First-principles data

| formula | space group | theory | result |
|---|---|---|---|
| hexagonal SrAs | P$\bar{6}$2m | r2SCAN+rVV10 shifted to the HSE06 gap | theoretical absorption threshold measured from the band-gap energy 1.32 eV; photon energy at which the direct absorption coefficient reaches 10 μm⁻¹ 2.43 eV; optical absorption coefficient for vertical transitions at a wavelength of 589 nm 2.3 per μm; photovoltaic efficiency limit of a 0.5 μm film from direct optical transitions 6.1 % |
| monoclinic Rb$_{3}$CeHo$_{2}$S$_{6}$ | C2/m | r2SCAN+rVV10 | effective mass of electrons along the crystallographic b axis 0.67 m0; effective mass of conduction electrons along a direction inclined 4° to the reciprocal lattice vector a* 0.68 m0; effective electron mass at 4° to the c direction 0.73 m0 |